Calculated properties

crystal & case & functional & initial-state Bader charge of Si (no core hole) [e] & final-state partial charge on Si from Bader analysis, including the charge of the core hole [e] & Bader electrons gained by the adsorbate upon core-hole creation (overestimates the charge transfer) \\
\hline
hydroxylated monoclinic HfO2(-111), with 2.3 terminal OH and 2.3 bridging OH per nm² & Si atom (bonded to H and 3 C) of intact adsorbed SiHMe3, coverage 0.76 per nm² & r2SCAN on r2SCAN+rVV10 geometries & 2.75 & 1.81 & 0.12 \\